r2SCAN+rVV10 gives the LiMnF₄ (010) surface (space group P2₁/c) (slab thickness = 7.0 Å) a maximum atom-resolved spin moment of 3.436 μ_B.
BEEF-vdW predicts that a Va_Ga⁰ center (site 3 of 6) in Ga₆P₃As₂Sb (space group Pm) (supercell size: 24 atoms, reference: pure elements) (remark: doubtful: it includes the strain energy of another functional's geometry) has a formation enthalpy of 2.23 eV.
r2SCAN+rVV10 predicts that the Cs₂KCrBr₆ (110) surface (space group Fm-3m) (slab thickness = 11.8 Å) has an electron affinity of 4.33 eV.
LDA predicts that the Zr₄N (110) surface (space group Cmce) (slab thickness = 8.4 Å) has an electronic DOS in a window of about ±0.2 eV centered on the Fermi energy of 1.121 states/eV per atom.
HISS predicts that the Ta₅Au (100) surface (space group Cmmm) (slab thickness = 3.4 Å) (remark: doubtful: it includes the strain energy of another functional's geometry) has a surface energy γ of 2.80 J/m².
PET-OMat-S (machine-learned potential) gives the (010) surface of TiMoAl2 (space group Imm2) (8.4 Å film) a surface energy γ of 1.82 J/m².
GGA-PBEsol gives the (001) surface of CrAsSe (space group P213) (9.0 Å film) an electron affinity of 4.68 eV.
r2SCAN+SOC predicts that the TaPd₆Cu₅ (010) surface (space group Cmmm) (slab thickness = 11.8 Å) has a work function of 4.57 eV.